Al1 La1 O6 Pt1 (P312) by DFT (r2SCAN) → elastic constant C11 247 GPa, elastic constant C12 121 GPa, elastic constant C13 105 GPa, elastic constant C33 192 GPa, elastic constant C44 52.4 GPa, elastic constant C15 24.5 GPa
Cu15 Ga4 Si1 (P4/mmm) by DFT (r2SCAN) → nearest-neighbour Cu–Cu distance 2.52 Å, distance between the nearest copper and silicon atoms 2.52 Å, distance between the nearest copper and gallium atoms 2.57 Å
Hf1 Mo4 Ta5 (P4/mmm) by DFT (r2SCAN) → hafnium 5d occupation number per atom 3.1, Hf 5d-band center vs. E_F (occupied states) -1.58 eV, tantalum 5d occupation number per atom 3.9, Ta 5d-band center vs. E_F (occupied states) -1.99 eV, molybdenum 4d occupation number per atom 5.4, Mo 4d-band center vs. E_F (occupied states) -2.01 eV
Ce1 Rh2 Sn2 (P4/nmm) by DFT (r2SCAN) → DOS at the Fermi level 0.65 per eV per atom
F5 H4 Na1 (I41/a) by DFT (r2SCAN) → hydrogen 1s occupation number per atom 0.3, band center ε_1s − E_VBM of occupied H states -4.58 eV, fluorine 2p occupation number per atom 5.6, band center ε_2p − E_VBM of occupied F states -1.23 eV
UN2 (Fm-3m) by DFT (r2SCAN) → Bader volume averaged over U sites 14.2 Å^3, Bader volume averaged over N sites 11.1 Å^3
La8RuPd2C (P2/m) by DFT (r2SCAN) → resistivity × MFP, worst axis 49.9 ×10⁻¹⁶ Ω m²
NiGaSi (P4/nmm) by DFT (r2SCAN) → L* 67, a* coordinate in CIELAB color space 5, colour coordinate b* -18, chroma C* 19
SrLa3Mn4O12 (Im-3m) by DFT (r2SCAN) → mean Mn spin magnetic moment including the spin polarization it induces 3.73 μB
La3 P4 Y1 (P2/c) by r²SCAN+rVV10 → bulk modulus 81 GPa
Cl6 In1 Na1 Rb2 (Fm-3m) by r²SCAN+rVV10 shifted to the HSE06 gap → refractive index in the long-wavelength limit 1.67, electronic contribution to the dielectric constant 2.80, real refractive index (589 nm) 1.70, Abbe number (ν_d) 42, photon energy at which the direct absorption coefficient reaches 1 μm⁻¹ 5.08 eV, calculated absorption edge offset above E_g 0.44 eV
Bi7 C12 La21 V8 (Fm-3m) by DFT (r2SCAN) → volume 24.7 Å³/atom